* gaseous V(iPr)Cl3, name: trichloro(isopropyl)vanadium: ωB97X-D3(BJ) V-C distance (center to ligand) 1.963 Å, shortest V-Cl distance (center to ligand) 2.138 Å, longest V-Cl distance (center to ligand) 2.154 Å, smallest C-V-Cl angle 99 degrees, largest C-V-Cl angle 107 degrees, smallest Cl-V-Cl angle 110 degrees